Relaxed structures from a DFT study of the reaction In-O-H* + Ti(OMe)4 → In-O-Ti(OMe)3* + MeOH (next cycle's ligand exchange; following O-H* + InMe3 → O-InMe2* + CH4 and then O-InMe2* + H2O → O-InMe(OH)* + CH4 and then O-InMe(OH)* + H2O → O-In(OH)2* + CH4; the grafted In is bonded to one O and one OH of the surface) on α-cristobalite SiO2(101) with 4.9 single silanols per nm²

They can include metastable forms, forms that only their symmetry keeps from distorting, and reference structures, such as a clean host or a free molecule. Many lattices were held, and may come from another functional. Learned potentials proposed many of the starting structures, and made any amorphous part.

A slab (4 C, 29 H, 1 In, 70 O, 32 Si and 1 Ti atoms), relaxed in r2SCAN+rVV10 with the first 40 atoms held:
137
Lattice="12.8567 0 0 -2.0524 12.6918 0 0 0 27.5" pbc="T T F"
H 7.08 2.814 6
H 3.353 5.987 6
H -0.375 9.16 6
H 8.755 12.333 6
H 1.73 0.184 6.474
H 10.859 3.357 6.474
H 7.132 6.53 6.474
H 3.405 9.703 6.474
O 5.86 1.102 7.332
O 2.133 4.275 7.332
O 11.262 7.448 7.332
O 7.535 10.621 7.332
Si 6.589 2.542 7.355
Si 2.862 5.715 7.355
Si -0.866 8.888 7.355
Si 8.264 12.061 7.355
Si 2.254 0.294 7.843
O 9.266 0.518 7.774
Si 11.383 3.467 7.843
O 5.539 3.691 7.774
Si 7.656 6.64 7.843
O 1.812 6.864 7.774
Si 3.929 9.813 7.843
O 10.942 10.037 7.774
O 0 2.816 7.898
O 9.129 5.989 7.898
O 5.402 9.162 7.898
O 1.675 12.335 7.898
Si 5.232 0.017 8.345
O 2.383 1.84 8.29
Si 1.505 3.19 8.345
O 11.512 5.013 8.29
Si 10.634 6.363 8.345
O 7.785 8.186 8.29
Si 6.907 9.536 8.345
O 4.058 11.358 8.29
O 7.806 2.577 8.414
O 4.078 5.75 8.414
O 0.351 8.923 8.414
O 9.48 12.096 8.414
Si 9.11 1.722 8.849
O 10.409 2.679 8.867
Si 5.378 4.893 8.854
O 6.68 5.85 8.866
Si 1.65 8.064 8.857
O 2.955 9.019 8.865
Si 10.776 11.236 8.851
O -0.775 12.189 8.868
O 5.232 0.653 9.834
O 1.538 3.83 9.821
O 10.665 7.011 9.82
O 6.924 10.165 9.834
O 10.518 10.656 10.335
O 8.948 1.147 10.353
O 5.193 4.32 10.355
O 1.464 7.479 10.352
O 0.122 2.121 11.23
O 9.18 5.336 11.195
Si 9.977 6.746 11.247
O 1.745 11.657 11.226
Si 4.549 0.394 11.278
Si 0.873 3.559 11.261
O 5.459 8.508 11.257
Si 6.268 9.91 11.28
O -0.183 4.743 11.576
O 8.952 7.947 11.585
O 5.266 11.129 11.641
O 3.558 1.606 11.663
Si 9.444 1.381 11.878
Si 5.663 4.52 11.893
Si 1.918 7.683 11.898
Si 11.06 10.82 11.853
O -0.336 10.164 11.973
O 7.14 3.912 12.14
O 3.394 7.067 12.143
O 10.901 0.764 12.164
O 9.538 2.945 12.256
O 5.784 6.088 12.277
O 2.039 9.242 12.28
O -1.66 12.377 12.258
O 5.742 0.414 12.393
Si 12.469 1.091 12.383
O 2.023 3.607 12.391
Si 8.684 4.312 12.356
O 11.122 6.739 12.39
Si 4.933 7.454 12.382
O 7.423 9.927 12.415
Si 1.175 10.621 12.364
Si -0.409 5.867 12.722
Si 8.749 9.054 12.75
Si 5.049 12.317 12.706
O 8.369 0.608 12.819
Si 3.336 2.746 12.81
O 4.624 3.735 12.844
O 0.854 6.868 12.809
O 10.024 10.043 12.836
O -0.123 1.772 13.839
O 8.923 5.021 13.809
O 5.176 8.15 13.847
O 1.274 11.296 13.79
H 9.836 4.969 14.134
O -0.776 5.123 14.129
H 0.795 1.742 14.158
O 2.978 2.13 14.25
H 6.081 8.082 14.188
O 8.418 8.311 14.163
O 4.765 11.666 14.209
H -0.377 4.256 14.282
H 8.723 7.399 14.257
H 2.565 5.436 14.49
H 5.315 10.921 14.483
H -0.503 8.526 14.673
H 3.651 1.619 14.789
H 3.944 9.044 15.065
In 2.649 11.457 15.265
O 2.554 7.282 15.383
C 2.359 5.891 15.466
H 11.508 7.248 15.578
O 4.69 0.745 15.696
C -0.845 8.217 15.67
O 3.514 9.607 15.733
H 5.562 1.146 15.752
H 1.325 5.65 15.75
H 11.285 8.956 16.027
H 3.037 5.445 16.205
H -0.41 11.277 16.359
O 0.226 8.105 16.573
Ti 1.984 8.536 16.612
O 1.48 10.511 16.762
C 0.245 11.05 17.208
H 0.428 11.972 17.77
H -0.261 10.332 17.86
O 2.492 7.979 18.235
H 0.781 7.263 19.152
C 1.852 7.401 19.346
H 2.301 6.427 19.568
H 1.977 8.05 20.22

A slab (4 C, 29 H, 1 In, 70 O, 32 Si and 1 Ti atoms), relaxed in r2SCAN+rVV10 with the first 40 atoms held:
137
Lattice="12.8567 0 0 -2.0524 12.6918 0 0 0 27.5" pbc="T T F"
H 7.08 2.814 6
H 3.353 5.987 6
H -0.375 9.16 6
H 8.755 12.333 6
H 1.73 0.184 6.474
H 10.859 3.357 6.474
H 7.132 6.53 6.474
H 3.405 9.703 6.474
O 5.86 1.102 7.332
O 2.133 4.275 7.332
O 11.262 7.448 7.332
O 7.535 10.621 7.332
Si 6.589 2.542 7.355
Si 2.862 5.715 7.355
Si -0.866 8.888 7.355
Si 8.264 12.061 7.355
Si 2.254 0.294 7.843
O 9.266 0.518 7.774
Si 11.383 3.467 7.843
O 5.539 3.691 7.774
Si 7.656 6.64 7.843
O 1.812 6.864 7.774
Si 3.929 9.813 7.843
O 10.942 10.037 7.774
O 0 2.816 7.898
O 9.129 5.989 7.898
O 5.402 9.162 7.898
O 1.675 12.335 7.898
Si 5.232 0.017 8.345
O 2.383 1.84 8.29
Si 1.505 3.19 8.345
O 11.512 5.013 8.29
Si 10.634 6.363 8.345
O 7.785 8.186 8.29
Si 6.907 9.536 8.345
O 4.058 11.358 8.29
O 7.806 2.577 8.414
O 4.078 5.75 8.414
O 0.351 8.923 8.414
O 9.48 12.096 8.414
Si 5.377 4.889 8.848
Si 9.109 1.721 8.853
O 10.408 2.679 8.867
O 6.677 5.85 8.867
Si 1.651 8.066 8.858
O 2.957 9.018 8.865
Si 10.776 11.237 8.854
O -0.774 12.189 8.868
O 5.226 0.661 9.829
O 1.538 3.847 9.811
O 10.674 7.002 9.825
O 6.913 10.178 9.831
O 5.189 4.274 10.331
O 10.529 10.664 10.342
O 8.948 1.148 10.359
O 1.469 7.5 10.36
O 0.141 2.125 11.218
Si 0.878 3.568 11.248
O 9.198 5.333 11.21
Si 4.577 0.407 11.29
Si 10.002 6.741 11.26
O 5.492 8.52 11.279
Si 6.287 9.931 11.291
O 1.793 11.659 11.266
O -0.184 4.744 11.571
O 8.984 7.946 11.598
O 3.567 1.607 11.679
O 5.269 11.122 11.685
Si 9.449 1.371 11.885
Si 5.68 4.487 11.856
Si 1.932 7.699 11.904
Si 11.082 10.832 11.858
O -0.31 10.186 11.973
O 7.155 3.88 12.107
O 3.412 7.073 12.133
O 10.916 0.765 12.152
O 5.812 6.065 12.182
O 9.556 2.938 12.263
Si 4.966 7.423 12.345
O 2.038 9.247 12.328
O -1.646 12.39 12.266
O 5.788 0.461 12.377
Si 12.48 1.101 12.375
O 2.04 3.64 12.362
Si 8.691 4.296 12.352
O 11.149 6.73 12.403
O 7.462 9.943 12.401
Si 1.193 10.643 12.406
Si -0.379 5.859 12.731
O 8.389 0.598 12.838
Si 3.337 2.766 12.801
O 4.638 3.744 12.84
O 0.893 6.852 12.819
Si 8.775 9.064 12.752
O 10.056 10.043 12.844
Si 5.057 12.314 12.753
O -0.115 1.808 13.823
O 8.892 4.999 13.815
O 1.247 11.336 13.826
O 5.184 7.99 13.869
H 0.802 1.778 14.147
O -0.692 5.106 14.147
H -0.39 4.19 14.223
H 9.791 4.937 14.17
H 6.098 8.067 14.183
O 8.417 8.324 14.162
O 2.948 2.199 14.252
H 8.746 7.423 14.276
H -0.398 8.744 14.315
O 4.743 11.718 14.253
H 2.959 5.511 14.417
H 4.85 10.779 14.496
H 3.641 1.743 14.827
H 3.822 7.616 14.931
H -1.137 7.443 15.281
O 2.948 7.382 15.312
C -0.644 8.421 15.333
In 2.584 11.671 15.328
C 2.738 5.967 15.385
H 1.685 5.814 15.622
O 4.677 0.967 15.711
H 5.564 1.338 15.675
O 3.471 9.858 15.693
H -1.354 9.142 15.757
O 0.5 8.323 16.139
H 3.367 5.524 16.163
Ti 2.167 8.919 16.532
H -0.509 11.322 16.474
O 1.444 10.765 16.922
C 0.133 11.108 17.337
H -0.314 10.286 17.905
H 0.171 11.996 17.976
O 2.665 8.257 18.135
H 0.943 7.26 18.743
C 1.956 7.503 19.089
H 2.49 6.568 19.292
H 1.881 8.067 20.025

A slab (4 C, 29 H, 1 In, 70 O, 32 Si and 1 Ti atoms), relaxed in r2SCAN+rVV10 with the first 40 atoms held:
137
Lattice="12.8567 0 0 -2.0524 12.6918 0 0 0 27.5" pbc="T T F"
H 7.08 2.814 6
H 3.353 5.987 6
H -0.375 9.16 6
H 8.755 12.333 6
H 1.73 0.184 6.474
H 10.859 3.357 6.474
H 7.132 6.53 6.474
H 3.405 9.703 6.474
O 5.86 1.102 7.332
O 2.133 4.275 7.332
O 11.262 7.448 7.332
O 7.535 10.621 7.332
Si 6.589 2.542 7.355
Si 2.862 5.715 7.355
Si -0.866 8.888 7.355
Si 8.264 12.061 7.355
Si 2.254 0.294 7.843
O 9.266 0.518 7.774
Si 11.383 3.467 7.843
O 5.539 3.691 7.774
Si 7.656 6.64 7.843
O 1.812 6.864 7.774
Si 3.929 9.813 7.843
O 10.942 10.037 7.774
O 0 2.816 7.898
O 9.129 5.989 7.898
O 5.402 9.162 7.898
O 1.675 12.335 7.898
Si 5.232 0.017 8.345
O 2.383 1.84 8.29
Si 1.505 3.19 8.345
O 11.512 5.013 8.29
Si 10.634 6.363 8.345
O 7.785 8.186 8.29
Si 6.907 9.536 8.345
O 4.058 11.358 8.29
O 7.806 2.577 8.414
O 4.078 5.75 8.414
O 0.351 8.923 8.414
O 9.48 12.096 8.414
Si 9.11 1.722 8.847
Si 10.779 11.238 8.849
O 10.409 2.679 8.865
Si 5.375 4.89 8.853
O 6.678 5.848 8.866
Si 1.646 8.064 8.85
O 2.957 9.013 8.868
O -0.773 12.191 8.866
O 5.252 0.662 9.83
O 1.566 3.852 9.808
O 10.661 7.009 9.825
O 6.912 10.123 9.856
O 8.961 1.138 10.349
O 5.183 4.294 10.342
O 1.403 7.48 10.334
O 10.551 10.664 10.339
O 0.178 2.117 11.187
Si 0.921 3.555 11.247
O 9.208 5.355 11.237
O 1.875 11.6 11.23
Si 4.614 0.368 11.285
Si 10.02 6.755 11.28
Si 6.343 9.893 11.347
O 5.531 8.501 11.424
O -0.141 4.723 11.584
O 3.577 1.533 11.696
O 9.022 7.965 11.658
O 5.347 11.122 11.716
Si 1.946 7.63 11.85
Si -1.708 10.841 11.835
Si 9.508 1.388 11.853
Si 5.694 4.469 11.868
O 3.412 6.957 11.949
O -0.248 10.172 11.921
O 10.966 0.755 12.107
O 7.176 3.85 12.054
O 9.61 2.954 12.216
O -1.563 12.401 12.229
Si 12.528 1.093 12.343
Si 8.7 4.285 12.346
O 5.803 6.028 12.276
O 2.104 9.176 12.287
O 5.818 0.424 12.387
O 2.081 3.589 12.367
O 11.195 6.722 12.392
Si 4.909 7.371 12.406
O 7.534 9.941 12.44
Si 1.266 10.574 12.352
Si -0.352 5.84 12.737
Si 5.13 12.349 12.73
O 8.453 0.632 12.829
Si 3.37 2.707 12.808
O 4.681 3.663 12.837
O 0.925 6.831 12.826
Si 8.873 9.096 12.812
O 10.141 10.092 12.852
O -0.09 1.795 13.797
O 8.824 4.923 13.836
O 1.345 11.244 13.786
O 4.941 7.927 13.928
H 0.821 1.76 14.136
H -0.403 4.166 14.219
H 9.72 5.032 14.182
O -0.672 5.092 14.151
O 2.98 2.134 14.261
O 8.765 8.449 14.293
O 4.836 11.784 14.268
H 2.868 5.442 14.354
H 8.182 7.691 14.402
H 4.285 7.479 14.566
H -0.419 8.744 14.622
H 5.487 11.185 14.653
H 3.642 1.635 14.818
H 4.167 9.242 14.902
H -1.092 7.247 15.321
In 2.701 11.499 15.256
C 2.664 5.791 15.372
O 3.102 7.136 15.512
H 1.587 5.714 15.554
C -0.62 8.205 15.556
O 3.651 9.662 15.617
O 4.682 0.768 15.745
H 5.548 1.183 15.809
H 3.198 5.143 16.076
H -1.319 8.795 16.157
O 0.564 7.972 16.284
Ti 2.255 8.504 16.527
H -0.293 11.108 16.581
O 1.664 10.433 16.78
C 0.439 10.858 17.358
H 0.028 10.063 17.986
H 0.613 11.742 17.98
O 2.719 8.055 18.195
H 3.989 6.432 18.329
H 2.329 6.162 18.925
C 3.145 6.891 18.857
H 3.465 7.154 19.87

A slab (4 C, 29 H, 1 In, 70 O, 32 Si and 1 Ti atoms), relaxed in r2SCAN+rVV10 with the first 40 atoms held:
137
Lattice="12.8567 0 0 -2.0524 12.6918 0 0 0 27.5" pbc="T T F"
H 7.08 2.814 6
H 3.353 5.987 6
H -0.375 9.16 6
H 8.755 12.333 6
H 1.73 0.184 6.474
H 10.859 3.357 6.474
H 7.132 6.53 6.474
H 3.405 9.703 6.474
O 5.86 1.102 7.332
O 2.133 4.275 7.332
O 11.262 7.448 7.332
O 7.535 10.621 7.332
Si 6.589 2.542 7.355
Si 2.862 5.715 7.355
Si -0.866 8.888 7.355
Si 8.264 12.061 7.355
Si 2.254 0.294 7.843
O 9.266 0.518 7.774
Si 11.383 3.467 7.843
O 5.539 3.691 7.774
Si 7.656 6.64 7.843
O 1.812 6.864 7.774
Si 3.929 9.813 7.843
O 10.942 10.037 7.774
O 0 2.816 7.898
O 9.129 5.989 7.898
O 5.402 9.162 7.898
O 1.675 12.335 7.898
Si 5.232 0.017 8.345
O 2.383 1.84 8.29
Si 1.505 3.19 8.345
O 11.512 5.013 8.29
Si 10.634 6.363 8.345
O 7.785 8.186 8.29
Si 6.907 9.536 8.345
O 4.058 11.358 8.29
O 7.806 2.577 8.414
O 4.078 5.75 8.414
O 0.351 8.923 8.414
O 9.48 12.096 8.414
Si 9.111 1.723 8.847
Si 10.779 11.238 8.849
O 10.409 2.68 8.866
Si 5.376 4.891 8.854
O 6.679 5.849 8.866
Si 1.645 8.064 8.85
O 2.956 9.013 8.868
O -0.773 12.191 8.867
O 5.251 0.657 9.832
O 1.563 3.851 9.809
O 10.661 7.012 9.823
O 6.916 10.122 9.857
O 5.189 4.298 10.346
O 1.394 7.478 10.332
O 10.551 10.665 10.34
O 8.962 1.143 10.351
O 0.173 2.118 11.191
Si 0.915 3.557 11.248
O 9.202 5.357 11.229
O 1.863 11.605 11.241
Si 4.608 0.37 11.287
Si 10.014 6.758 11.274
Si 6.339 9.894 11.346
O 5.521 8.506 11.421
O -0.149 4.724 11.585
O 9.015 7.967 11.647
O 3.578 1.542 11.692
O 5.348 11.129 11.707
Si 1.939 7.627 11.848
Si -1.715 10.842 11.838
Si 9.503 1.393 11.857
Si 5.691 4.48 11.875
O 3.404 6.952 11.94
O -0.257 10.17 11.933
O 10.96 0.76 12.118
O 7.172 3.863 12.075
O 9.603 2.959 12.221
O -1.569 12.402 12.234
Si 12.525 1.095 12.349
Si 8.7 4.295 12.348
O 5.797 6.039 12.281
O 2.098 9.174 12.282
O 5.81 0.423 12.392
O 2.074 3.593 12.368
O 11.186 6.727 12.388
Si 4.896 7.379 12.404
O 7.524 9.938 12.446
Si 1.259 10.57 12.357
Si -0.362 5.843 12.734
Si 5.127 12.349 12.726
O 8.445 0.638 12.831
Si 3.366 2.714 12.807
O 4.675 3.673 12.84
O 0.918 6.83 12.827
Si 8.865 9.091 12.809
O 10.127 10.096 12.851
O -0.09 1.796 13.802
O 8.847 4.947 13.833
O 1.341 11.226 13.798
O 4.904 7.938 13.924
H 0.824 1.768 14.135
O -0.698 5.101 14.148
H -0.409 4.182 14.232
H 9.75 5.031 14.17
O 2.977 2.133 14.256
O 8.761 8.427 14.282
O 4.837 11.773 14.261
H 8.285 7.594 14.359
H 2.861 5.375 14.472
H 4.21 7.5 14.533
H 5.49 11.17 14.637
H -0.354 8.918 14.669
H 3.646 1.638 14.812
H 4.149 9.242 14.923
H -1.072 7.381 15.22
In 2.703 11.515 15.256
C 2.591 5.831 15.43
O 3.006 7.19 15.438
C -0.625 8.323 15.55
H 1.507 5.758 15.558
O 3.633 9.666 15.636
O 4.714 0.793 15.713
H 5.583 1.206 15.685
H -1.375 8.874 16.127
H 3.085 5.275 16.237
O 0.496 8.048 16.36
Ti 2.21 8.535 16.53
H -0.262 11.232 16.669
O 1.672 10.479 16.803
C 0.475 10.931 17.422
H 4.569 7.118 17.823
H 0.047 10.129 18.031
H 0.695 11.787 18.068
O 2.713 7.981 18.158
C 3.971 7.556 18.632
H 4.523 8.4 19.059
H 3.824 6.801 19.411

A slab (4 C, 29 H, 1 In, 70 O, 32 Si and 1 Ti atoms), relaxed in r2SCAN+rVV10 with the first 40 atoms held:
137
Lattice="12.8567 0 0 -2.0524 12.6918 0 0 0 27.5" pbc="T T F"
H 7.08 2.814 6
H 3.353 5.987 6
H -0.375 9.16 6
H 8.755 12.333 6
H 1.73 0.184 6.474
H 10.859 3.357 6.474
H 7.132 6.53 6.474
H 3.405 9.703 6.474
O 5.86 1.102 7.332
O 2.133 4.275 7.332
O 11.262 7.448 7.332
O 7.535 10.621 7.332
Si 6.589 2.542 7.355
Si 2.862 5.715 7.355
Si -0.866 8.888 7.355
Si 8.264 12.061 7.355
Si 2.254 0.294 7.843
O 9.266 0.518 7.774
Si 11.383 3.467 7.843
O 5.539 3.691 7.774
Si 7.656 6.64 7.843
O 1.812 6.864 7.774
Si 3.929 9.813 7.843
O 10.942 10.037 7.774
O 0 2.816 7.898
O 9.129 5.989 7.898
O 5.402 9.162 7.898
O 1.675 12.335 7.898
Si 5.232 0.017 8.345
O 2.383 1.84 8.29
Si 1.505 3.19 8.345
O 11.512 5.013 8.29
Si 10.634 6.363 8.345
O 7.785 8.186 8.29
Si 6.907 9.536 8.345
O 4.058 11.358 8.29
O 7.806 2.577 8.414
O 4.078 5.75 8.414
O 0.351 8.923 8.414
O 9.48 12.096 8.414
Si 9.11 1.721 8.85
O 10.408 2.679 8.866
Si 5.378 4.892 8.853
O 6.679 5.851 8.866
Si 1.65 8.065 8.854
O 2.956 9.018 8.865
Si 10.775 11.236 8.851
O -0.775 12.188 8.867
O 5.235 0.655 9.832
O 1.533 3.83 9.823
O 10.667 7.015 9.818
O 6.923 10.173 9.832
O 5.199 4.308 10.349
O 1.462 7.478 10.347
O 10.517 10.65 10.332
O 8.951 1.142 10.353
O 0.135 2.125 11.247
O 9.212 5.33 11.202
O 1.757 11.655 11.224
Si 4.559 0.393 11.279
Si 0.888 3.562 11.273
Si 9.997 6.746 11.253
O 5.484 8.508 11.26
Si 6.282 9.917 11.283
O -0.161 4.748 11.607
O 8.965 7.939 11.598
O 3.566 1.602 11.667
O 5.272 11.124 11.659
Si 11.074 10.813 11.845
Si 9.458 1.37 11.876
Si 5.685 4.503 11.882
Si 1.931 7.688 11.884
O -0.322 10.153 11.948
O 7.166 3.906 12.122
O 3.409 7.07 12.123
O 10.916 0.748 12.152
O -1.641 12.371 12.243
O 9.56 2.934 12.253
O 5.801 6.076 12.255
O 2.058 9.245 12.273
O 5.754 0.414 12.391
Si 12.482 1.079 12.386
O 2.05 3.614 12.392
Si 8.709 4.301 12.356
O 11.152 6.752 12.384
Si 4.952 7.44 12.36
O 7.444 9.934 12.41
Si 1.182 10.618 12.357
Si -0.384 5.883 12.742
Si 5.056 12.318 12.72
O 8.384 0.599 12.822
Si 3.355 2.743 12.814
O 4.653 3.722 12.842
O 0.889 6.877 12.823
Si 8.763 9.056 12.754
O 10.045 10.036 12.836
O 8.938 5.002 13.812
O 5.169 8.099 13.848
O 1.264 11.294 13.783
O -0.118 1.737 13.852
H 9.847 4.957 14.149
H 0.798 1.71 14.175
O -0.76 5.183 14.165
H 6.071 8.043 14.2
O 8.41 8.332 14.171
O 4.762 11.68 14.226
O 2.998 2.135 14.257
H 8.774 7.449 14.316
H -0.316 4.358 14.391
H -0.844 8.262 14.498
H 5.359 10.988 14.536
H 3.639 5.778 14.714
H 3.662 1.607 14.792
H 3.998 8.998 14.945
H 1.907 5.656 15.113
In 2.614 11.408 15.28
H -0.454 9.76 15.358
C 2.915 5.754 15.538
C -0.598 8.679 15.481
O 3.485 9.513 15.594
O 4.668 0.704 15.693
H 5.539 1.091 15.815
O 0.558 8.066 15.984
H 3.131 4.873 16.154
H 11.412 8.505 16.156
O 3.006 6.917 16.31
Ti 2.158 8.466 16.712
O 1.645 10.469 16.888
H -0.301 10.755 17.553
C 0.728 11.021 17.819
H 0.815 12.112 17.838
O 2.168 8.353 18.527
H 0.947 10.625 18.815
H 3.031 6.543 19.036
H 1.279 6.663 19.325
C 2.226 7.216 19.354
H 2.412 7.529 20.387

A slab (4 C, 29 H, 1 In, 70 O, 32 Si and 1 Ti atoms), relaxed in r2SCAN+rVV10 with the first 40 atoms held:
137
Lattice="12.8567 0 0 -2.0524 12.6918 0 0 0 27.5" pbc="T T F"
H 7.08 2.814 6
H 3.353 5.987 6
H -0.375 9.16 6
H 8.755 12.333 6
H 1.73 0.184 6.474
H 10.859 3.357 6.474
H 7.132 6.53 6.474
H 3.405 9.703 6.474
O 5.86 1.102 7.332
O 2.133 4.275 7.332
O 11.262 7.448 7.332
O 7.535 10.621 7.332
Si 6.589 2.542 7.355
Si 2.862 5.715 7.355
Si -0.866 8.888 7.355
Si 8.264 12.061 7.355
Si 2.254 0.294 7.843
O 9.266 0.518 7.774
Si 11.383 3.467 7.843
O 5.539 3.691 7.774
Si 7.656 6.64 7.843
O 1.812 6.864 7.774
Si 3.929 9.813 7.843
O 10.942 10.037 7.774
O 0 2.816 7.898
O 9.129 5.989 7.898
O 5.402 9.162 7.898
O 1.675 12.335 7.898
Si 5.232 0.017 8.345
O 2.383 1.84 8.29
Si 1.505 3.19 8.345
O 11.512 5.013 8.29
Si 10.634 6.363 8.345
O 7.785 8.186 8.29
Si 6.907 9.536 8.345
O 4.058 11.358 8.29
O 7.806 2.577 8.414
O 4.078 5.75 8.414
O 0.351 8.923 8.414
O 9.48 12.096 8.414
Si 9.111 1.723 8.846
Si 10.779 11.238 8.849
O 10.409 2.68 8.866
Si 5.376 4.891 8.855
O 6.679 5.849 8.866
Si 1.645 8.063 8.851
O 2.956 9.013 8.869
O -0.773 12.191 8.867
O 5.25 0.658 9.832
O 1.564 3.851 9.809
O 10.658 7.01 9.824
O 6.917 10.121 9.857
O 8.963 1.139 10.349
O 5.189 4.3 10.347
O 1.395 7.478 10.332
O 10.553 10.666 10.339
O 0.166 2.122 11.188
Si 0.912 3.559 11.246
O 9.194 5.364 11.236
O 1.86 11.606 11.238
Si 4.606 0.371 11.286
Si 10.01 6.761 11.276
Si 6.336 9.895 11.345
O 5.521 8.507 11.425
O -0.151 4.727 11.58
O 9.016 7.976 11.65
O 3.576 1.543 11.691
O 5.345 11.132 11.699
Si 1.939 7.628 11.849
Si -1.713 10.847 11.837
Si 9.502 1.393 11.855
Si 5.688 4.483 11.878
O 3.403 6.952 11.941
O -0.258 10.172 11.938
O 10.958 0.761 12.121
O 7.168 3.863 12.082
O 9.601 2.96 12.212
O -1.568 12.407 12.23
Si 12.523 1.098 12.347
O 5.795 6.041 12.286
O 2.098 9.175 12.279
O 5.807 0.421 12.392
O 2.068 3.591 12.369
Si 8.696 4.295 12.352
O 11.183 6.728 12.39
Si 4.893 7.381 12.411
O 7.52 9.943 12.447
Si 1.261 10.572 12.357
Si -0.363 5.845 12.732
Si 5.125 12.349 12.722
O 8.442 0.639 12.829
Si 3.363 2.715 12.806
O 4.669 3.677 12.84
O 0.914 6.833 12.826
Si 8.865 9.101 12.81
O 10.127 10.104 12.852
O -0.089 1.799 13.8
O 8.848 4.934 13.84
O 1.35 11.228 13.797
O 4.898 7.94 13.93
H 0.826 1.772 14.13
O -0.694 5.097 14.145
H -0.411 4.175 14.22
H 9.753 5.036 14.166
O 2.975 2.134 14.256
O 8.77 8.446 14.287
O 4.841 11.765 14.256
H 8.22 7.663 14.394
H 2.846 5.37 14.485
H 4.182 7.516 14.528
H -0.579 8.676 14.518
H 5.5 11.167 14.631
H 3.646 1.642 14.81
H 4.168 9.248 14.989
In 2.715 11.516 15.255
C 2.585 5.846 15.437
O 2.966 7.214 15.398
H 11.644 7.249 15.378
C -0.755 8.234 15.505
H 1.504 5.748 15.583
O 4.715 0.792 15.715
H 5.582 1.21 15.708
O 3.637 9.678 15.686
H 11.409 8.874 16.059
H 3.109 5.326 16.247
O 0.453 8.093 16.217
H -0.329 11.128 16.449
Ti 2.151 8.547 16.496
O 1.625 10.493 16.774
C 0.372 10.939 17.27
H 0.51 11.865 17.839
H -0.062 10.182 17.931
O 2.493 8.004 18.165
H 0.729 7.187 18.879
C 1.704 7.542 19.235
H 2.221 6.718 19.738
H 1.546 8.35 19.958

A slab (17 H, 1 In, 66 O and 32 Si atoms), relaxed in r2SCAN+rVV10 with the first 40 atoms held:
116
Lattice="12.8567 0 0 -2.0524 12.6918 0 0 0 27.5" pbc="T T F"
H 7.08 2.814 6
H 3.353 5.987 6
H -0.375 9.16 6
H 8.755 12.333 6
H 1.73 0.184 6.474
H 10.859 3.357 6.474
H 7.132 6.53 6.474
H 3.405 9.703 6.474
O 5.86 1.102 7.332
O 2.133 4.275 7.332
O 11.262 7.448 7.332
O 7.535 10.621 7.332
Si 6.589 2.542 7.355
Si 2.862 5.715 7.355
Si -0.866 8.888 7.355
Si 8.264 12.061 7.355
Si 2.254 0.294 7.843
O 9.266 0.518 7.774
Si 11.383 3.467 7.843
O 5.539 3.691 7.774
Si 7.656 6.64 7.843
O 1.812 6.864 7.774
Si 3.929 9.813 7.843
O 10.942 10.037 7.774
O 0 2.816 7.898
O 9.129 5.989 7.898
O 5.402 9.162 7.898
O 1.675 12.335 7.898
Si 5.232 0.017 8.345
O 2.383 1.84 8.29
Si 1.505 3.19 8.345
O 11.512 5.013 8.29
Si 10.634 6.363 8.345
O 7.785 8.186 8.29
Si 6.907 9.536 8.345
O 4.058 11.358 8.29
O 7.806 2.577 8.414
O 4.078 5.75 8.414
O 0.351 8.923 8.414
O 9.48 12.096 8.414
Si 9.111 1.722 8.849
O 10.409 2.68 8.867
Si 5.378 4.892 8.855
O 6.68 5.85 8.865
Si 1.65 8.064 8.853
O 2.954 9.02 8.866
Si 10.777 11.236 8.852
O -0.774 12.19 8.867
O 5.229 0.642 9.84
O 1.528 3.844 9.816
O 10.66 7.016 9.819
O 6.934 10.168 9.83
O 1.453 7.476 10.344
O 10.539 10.653 10.337
O 8.951 1.143 10.352
O 5.197 4.317 10.356
O 0.12 2.157 11.243
O 9.189 5.361 11.22
Si 4.553 0.413 11.292
Si 0.875 3.591 11.264
Si 9.985 6.771 11.258
O 5.46 8.527 11.265
Si 6.271 9.926 11.274
O 1.73 11.688 11.287
O -0.168 4.784 11.595
O 8.967 7.978 11.596
O 5.27 11.156 11.605
O 3.576 1.638 11.664
Si 9.456 1.387 11.873
Si 5.676 4.53 11.891
Si 1.929 7.691 11.878
Si 11.068 10.84 11.858
O -0.332 10.176 12.014
O 7.152 3.921 12.136
O 3.4 7.068 12.117
O 10.913 0.769 12.158
O 9.55 2.953 12.236
O -1.638 12.403 12.231
O 5.797 6.102 12.256
O 2.06 9.252 12.252
O 5.75 0.423 12.406
Si 12.478 1.108 12.385
O 2.04 3.647 12.377
Si 8.695 4.318 12.364
O 11.14 6.775 12.391
Si 4.937 7.461 12.38
O 7.419 9.954 12.414
Si 1.182 10.615 12.396
Si -0.393 5.91 12.74
Si 5.065 12.326 12.688
O 8.381 0.614 12.817
Si 3.342 2.78 12.807
O 0.88 6.904 12.832
Si 8.749 9.089 12.757
O 10.017 10.086 12.838
O 4.638 3.757 12.854
O -0.116 1.766 13.849
O 8.932 4.995 13.829
O 5.122 8.127 13.86
O 1.305 11.225 13.858
H 0.804 1.75 14.162
O 2.945 2.16 14.235
H 9.843 4.953 14.157
O -0.754 5.198 14.161
H 6.017 8.083 14.224
O 8.4 8.365 14.173
O 4.776 11.634 14.175
H 8.788 7.498 14.338
H -0.309 4.369 14.373
H 5.304 10.875 14.461
H 3.573 1.637 14.806
In 2.754 11.462 15.22
O 4.496 0.684 15.748
H 3.466 9.158 15.876
O 3.549 10.011 16.32
H 5.096 1.061 16.396
